Crystal; Space group; System; Theory; Remark; Result
single Nb atom adsorbed on clean TiN(100); -; -; r²SCAN+rVV10; "this method missed its lab check on metal adatoms; the program warned about an electronic state"; adatom adsorption energy E_ads (gas-phase atom as zero, negative if bound) -3.241 eV
bare (010) surface of NiSi (space group Pnma, b < a and b < c); -; "surface Ni atom (bonded to 5 Si, and to C and Al of the adsorbate; 0.2 Å above the adsorbate-free surface's top heavy atom) beside intact adsorbed AlMe3, adsorption density 0.89 nm⁻²"; r²SCAN ΔSCF on r²SCAN+rVV10 geometries; "its lab check passed, but had no case like this; the thin slab distorts; the surface is metastable, as it has a lower form; at best metastable, as a reacted form is lower"; "Ni 2p3/2 CLS relative to the substrate component -0.74 eV; initial-state part of BE(Ni 2p3/2) − BE(substrate Ni 2p3/2) -0.43 eV; final-state (screening) contribution to the Ni 2p3/2 binding energy shift from the substrate line -0.31 eV"
molybdenum (Mo); Im-3m; substitutional Ti-Ti pair on Mo sites, 108-site supercell, 2.79 Å apart, on lattice sites 2.73 Å apart, sharing no host neighbours; r2SCAN; -; "relaxation volume change ΔV_rel on pairing 0.2 Å³; maximum host-atom displacement 0.02 Å; partial charge on titanium from Bader analysis 1.16 e; nearest Ti–Mo separation 2.72 Å; off-centre shift of titanium relative to its lattice site 0.03 Å"
aqueous cleavage of the Si-O bond of Si(C3H7)(OH)2-OSiH3 (a cluster model of a low-k film or a silane's monolayer) by HF2⁻; -; plus 3 explicit H2O, etchant conc. 1 M, proceeding associatively; ωB97M-V/SMD//B3LYP-D4; this method missed its lab check; "G_rel of the reactant complex (RC) at 25 °C, with the infinitely separated reactants set to zero 13.6 kJ mol⁻¹; Gibbs free energy change at 25 °C from the separated reactants to transition state 1 (Si-F bond-forming step) 62.2 kJ mol⁻¹; ΔG(INT) vs. separated reactants (adduct, 25 °C) 46.8 kJ mol⁻¹; G(TS2) − G(separated reactants) for Si–O bond breaking with H transfer at 25 °C 55.4 kJ mol⁻¹; product-complex free energy at 25 °C, referenced to the free reactants 18.3 kJ mol⁻¹"
gaseous SiMe2(NiPr2)⁺; -; singlet, cation of: (diisopropylamido)dimethylsilicon; ωB97X-D3(BJ); -; "center–ligand internuclear distance R(Si–C) 1.832 Å; distance between Si and N 1.649 Å; angle subtended at Si by two C atoms 117 degrees; minimum C-Si-N angle 119 degrees; ∠(C–Si–N)_max 124 degrees"
monoclinic P21/c HfO2 with 3.12% cation-site Ba doping and 1.56% of O sites vacant for charge compensation; -; lattice-matched to the polar phase's (111) plane under +1% biaxial strain, own minimum-energy orientation, cation disorder from a single Hf31BaO63 SQS; LDA; not checked against measurements; "pseudocubic lattice parameter, shortest axis 4.876 Å; intermediate-length cell edge in the pseudocubic setting 5.039 Å; largest of the three pseudocubic cell lengths 5.249 Å"
the gas-phase dissociation SiMe2(NC4H8)⁺ → SiMe(NC4H8) + CH3⁺; -; ligand: pyrrolidino; ωB97M-V//ωB97X-D3(BJ); not checked against measurements; 0 K dissociation energy 6.51 eV
an O vacancy with added F near the interface of amorphous SiO2 on amorphous InGaZnO4; -; 0.7 Å into the amorphous InGaZnO4 from interface 2; HISS; "one site in one model; a lower structure may be missing; not checked against measurements"; "energy required to remove the F atom to a free atom, with the Fermi level at the VBM of amorphous InGaZnO4 1.93 eV; binding energy of F relative to a free F atom (positive if bound), Fermi level at midgap of amorphous InGaZnO4 3.70 eV; F binding energy with EF at the conduction band edge of a-InGaZnO4 (free-atom reference, positive = bound) 5.48 eV"
amorphous In-Zn oxide (In:Zn = 2:1); -; "O atom (bonded to 3 In and 1 Zn; 3.91 Å from the defect) at interstitial H (charge -1; as H on metal; nearest metals Zn at 1.7 Å, In at 1.8 Å, Zn at 3.0 Å, In at 3.2 Å and In at 3.3 Å)"; r2SCAN; "not checked against measurements; a learned potential made the glass; usually not the lowest form at this charge; without the cell's charged background, about 0.2 eV higher per unit of positive charge; with the core hole its sign may differ"; "initial-state O 1s core-level shift (CLS) from the mean O binding energy in the defect-free film 0.69 eV; defect-induced initial-state shift in the O 1s binding energy of the same atom 0.14 eV"
Al2O3-covered, cation-terminated In0.5Ga0.5As(001); -; "As atom (bonded to 2 Ga at 2.44 to 2.48 Å and 2 In at 2.60 to 2.64 Å; 2.1 Å into the In0.5Ga0.5As from the interface) in a stack"; HSE06; "one small model of the interface; the alloy is an ordered stand-in"; ground-state intrinsic atomic orbital (IAO) charge on the arsenic atom -0.21 e
elemental silicon (Si); Fd-3m; Au in an interstitial site at the coherent twin boundary with (111) twin plane, net charge +1 e; PBEsol on rescaled r²SCAN geometries (VASP); not checked against measurements; segregation energy at the lowest-energy site in the fault (negative = bound) -0.129 eV
gaseous LuCl; -; name: lutetium monochloride; ωB97X-D3(BJ); -; "zero-point energy 0.022 eV; vibrational wavenumber in the harmonic approximation 354 cm^-1"
amorphous oxide with a metal composition of In:Ga:Zn = 5:1:3; -; "O atom (bonded to 2 In and 2 Zn; 3.23 Å from the defect) at an O vacancy holding one H (charge +1; as H on metal; the missing O was bonded to 2 In and 1 Zn; nearest metals In at 2.1 Å, In at 2.1 Å, Zn at 2.2 Å, In at 3.2 Å and Zn at 3.2 Å)"; r2SCAN; "such values missed their lab check; a learned potential made the glass"; "NQCC C_Q for ¹⁷O 5.36 MHz; electric field gradient asymmetry parameter 0.13"
As substituting for Si at the coincidence interface of C54 TiSi2(001) with Ti-terminated TiN(111); -; one solute atom per 1.38 nm², matched at 7:19 surface cells, rotated by 4.2°, TiN strained by -3.1% and -3.6%, with a the shortest axis and c the longest; PBEsol; "the same calculation in r2SCAN missed its lab check; an idealized interface, with no sites tried inside the TiN; the host has moments that may be an artifact; the interface was relaxed in a higher electronic state; the conductor would break within itself first"; Rice-Wang ΔW_sep per solute, solute retained on the cleaved TiSi2 surface (< 0 embrittling) -0.07 eV
reaction of [Si(OH)4] with C6H6O2 in water to give [Si(C6H5O2)(OH)3] and H2O; -; ligand, in any protonation state: catecholate; r²SCAN-D4/SMD//B3LYP-D4 with 12 explicit outer waters; not checked against measurements, and ωB97M-V/SMD's mean absolute error on binding constants is 1.8 log units; base-10 logarithm of the equilibrium constant at 25 °C -4.3
dipolar dissociation (DD) channel e⁻ + GaHBr → H⁻ + [GaBr]⁺ + e⁻ (gas phase); -; -; B2GP-PLYP-D3(BJ)//ωB97X-D3(BJ); not checked against measurements; thermochemical threshold Eth(0 K) 9.95 eV
elementary step cyclo[CH2CH2CH2CH2CH2CH]* → cyclo[CH2CH2CH2CH2CHCH]* + H* on the Ru(10-11) surface; -; -; rev-vdW-DF2; -; "d(C–H) at the transition state for the bond being cleaved 1.47 Å; abs(ν_imag) at the TS, rigid slab 714 cm^-1; net Bader charge on the adsorbate in the activated complex -0.18 e; ZPE difference between transition state and initial state -0.11 eV"
bare bixbyite In2O3(111); -; reaction In(hfac)2* + Hhfac(g) → In(hfac)3* + H* (on O) at a top In atom (originally bonded to 5 O), 1.78 nm² cell; HSE06-D3(BJ)//r²SCAN+rVV10; "not checked against measurements; a state may be metastable; crowded by its periodic images"; ΔE of ligand uptake -1.08 eV
the second transition state in the aqueous cleavage of the Si-O bond of Si(OH)2F-OSiH3 (a cluster model of SiO2) by water; -; "3 further explicit waters, in pure water, associative path; at this point: H transfer"; B3LYP-D4/C-PCM; -; "distance between the central Si and the leaving O 1.684 Å; imaginary frequency magnitude 358 cm^-1"
amorphous HfO2 film surface with an areal OH density of 6.7/nm²; -; "reaction O-H* + HfCp(OMe)3 → O-Hf(OMe)3* + CpH (HfCp(OMe)3 = (cyclopentadienyl)trimethoxohafnium) at a full inhibitor layer of bis(dimethylamino)dimethylsilane (bound by SiMe2(NMe2)2 + H* → SiC4H12N* + C2H7N; 1.7 per nm²), supercell area of 1.19 nm²"; optB88-vdW//r²SCAN+rVV10; "not checked against measurements; one patch of a glass that a learned potential made"; "ΔE‡ relative to the separated reactants 0.11 eV; reaction barrier from the adsorbed state 1.13 eV; change in transition-state energy on inhibition, inhibited minus uninhibited, most favourable site on each surface 1.74 eV; reaction energy to the adsorbed products, relative to the separated reactants -1.95 eV; reaction energy including product desorption, relative to the separated reactants -1.40 eV"
gaseous Si(NMe2)3(OiPr); -; name: tris(dimethylamino)(isopropoxy)silane; binary-encounter-Bethe (BEB) theory on Hartree-Fock orbitals with an ωB97M-V threshold; not checked against measurements; "maximum of the total ionization cross section σ_ion(E) for electron collisions 34.7 Å²; electron energy at the peak of the ionisation cross section 78 eV"
otherwise H-covered Si(001)-2×1; -; "reaction SiH2CH3* + H* → SiH2* + CH4(g) (elimination from an adsorbed fragment; the group's CH3 leaves with the other site's H) at the two atoms of one dimer (Ge-SiH2CH3 and Ge-H), 2.36 nm² cell"; r²SCAN+rVV10; not checked against measurements; best-site reaction energy, products separated 0.95 eV
SiMe3F adsorbed on fluorinated α-Al2O3(0001), with 15.3 bridging F per nm²; -; molecular adsorption, coverage 0.73 nm⁻²; ωB97M-V//r²SCAN+rVV10; not checked against measurements; adsorption energy E_ads (negative = exothermic) -0.35 eV
gaseous [BH2I]2; -; -; PBE0-D3(BJ); -; "shortest B-H bond in the coordination sphere of the central atom 1.186 Å; longest B-H bond length, centre to ligand 1.320 Å; interatomic distance between the central boron atom and the iodine atom of the ligand 2.136 Å; IAO atomic charge at the B centre -0.29 e; atoms-in-molecules (AIM) charge of the central B atom 1.50 e; spacing between the two central atoms 1.750 Å"